Computed values

rhombohedral Hf2BiNaO6 (No. 146), +1% uniaxial strain along [11-20]
functional: DFT (PBEsol)
static dielectric constant: 32

SnHfO3 (R3m), -4.5% biaxial strain in the (0001) plane, other dimensions held
functional: DFT (r2SCAN)
remark: doubtful: two programs disagree under PBEsol
static dielectric constant: 26

tetragonal Rb2TeBr6 (No. 87)
functional: DFT (r2SCAN)
static dielectric constant: 8

triclinic GaPS2Se2 (No. 1)
functional: DFT (PBEsol)
static dielectric constant: 10

trigonal MgCa2Te3 (No. 164)
functional: r2SCAN+D4
static dielectric constant: 14

trigonal Al3Ga2InN6 (No. 156)
functional: DFT (PBEsol)
static dielectric constant: 10

YInGe2O7 (C2)
functional: DFT (PBEsol)
static dielectric constant: 12

AgAl2S3I (Cm)
functional: DFT (r2SCAN)
static dielectric constant: 7

rhombohedral ZnK2Cs2P2 (No. 166)
functional: DFT (PBEsol)
remark: doubtful
static dielectric constant: 10

monoclinic GaAl3Ca2Te8 (No. 6)
functional: DFT (r2SCAN)
static dielectric constant: 14

orthorhombic ordered Ga0.8Al0.2P (No. 44)
functional: DFT (r2SCAN)
static dielectric constant: 11

orthorhombic Mg2SrO3 (No. 71)
functional: r2SCAN+D4
static dielectric constant: 14